Compound & Case & Theory & Remark & Core-level Cl 2p3/2 binding energy (from the Fermi level, calibrated to one measured line) [eV] \\
\hline
O-covered Ir(111) (0.25 ML, fcc sites, 2×2) & Cl atom (bonded to Si) of intact adsorbed SiHCl3, 0.98 nm⁻² coverage & PBEsol ΔSCF on r2SCAN+rVV10 geometries & its lab check passed, but had no case like this; partly dissociated, with a bond stretched by over 18%; at best metastable, as a reacted form is lower & 197.91 \\